DFT results

HSE06 predicts that a substitutional Cu impurity at the Hf site in ordered Hf₀.₅Zr₀.₅O₂ (Pc) (polar orthorhombic phase, Hf and Zr in alternate (001) planes, charge 0, spin 3/2, about C1 symmetry, nucleus: Cu with 6 O at 1.96 to 2.17 Å, part of the defect and with the most spin) (remark: transition-metal guests' couplings missed their lab check; a lower, rearranged state exists; the orbital term is left out, and may be large) has a dipolar ⁶³Cu hyperfine coupling A_dip (A∥ = A_iso + 2A_dip) of 15.2 MHz.